Formula & Symmetry & System & Method & Remark & Result \\
\hline
SnTa₄C₂As & P6̄m2, #187 & - & PET-OMat-S (machine-learned potential) & - & elastic constant C44 107.7 GPa; Poisson's ratio (Hill average) 0.270; longitudinal speed of sound in a polycrystal 4.925 km/s; transverse speed of sound in a polycrystal 2.767 km/s; elastic Debye temperature 370.4 K \\
UAsSe & P4/nmm, #129 & - & PET-OMat-S (machine-learned potential) & - & elastic constant C44 49.85 GPa; Poisson's ratio (Hill average) 0.248; longitudinal speed of sound in a polycrystal 3.772 km/s; transverse speed of sound in a polycrystal 2.183 km/s; elastic Debye temperature 257.2 K \\
Mn₅C₃ & I4/mcm, #140 & on the lattice of Mn5B3 & DFT-PBEsol & doubtful: a control may not isolate what it is meant to, or may not be quite as described & elastic constant C44 77.98 GPa; largest spin moment on one atom 1.425 μB \\
IrKSe₂ & P3̄m1, #164 & on the lattice of KIrS2 & SevenNet-0 (machine-learned potential) & - & elastic constant C44 33.20 GPa; Poisson's ratio (Hill average) 0.350; longitudinal speed of sound in a polycrystal 3.966 km/s; transverse speed of sound in a polycrystal 1.906 km/s; elastic Debye temperature 230.4 K \\
GaIn₂N₃ & P4̄m2, #115 & - & GFN1-xTB (tight binding) & - & elastic constant C44 43.82 GPa; Poisson's ratio (Hill average) 0.312; Vickers hardness (empirical estimate) 5.413 GPa; longitudinal speed of sound in a polycrystal 4.661 km/s; transverse speed of sound in a polycrystal 2.435 km/s; elastic Debye temperature 324.4 K \\
AgCN (silver cyanide) & R3m, #160 & - & r2SCAN+D3(BJ) & - & elastic constant C44 -0.65 GPa \\
BiIn₂Se & P4/mmm, #123 & - & PET-OMat-S (machine-learned potential) & - & elastic constant C44 10.56 GPa; Poisson's ratio (Hill average) 0.323; longitudinal speed of sound in a polycrystal 3.017 km/s; transverse speed of sound in a polycrystal 1.543 km/s; elastic Debye temperature 167.2 K \\
FeCdC₂O₆ & R3̄, #148 & - & SevenNet-0 (machine-learned potential) & - & elastic constant C44 23.51 GPa; Poisson's ratio (Hill average) 0.357; longitudinal speed of sound in a polycrystal 5.340 km/s; transverse speed of sound in a polycrystal 2.520 km/s; elastic Debye temperature 380.0 K \\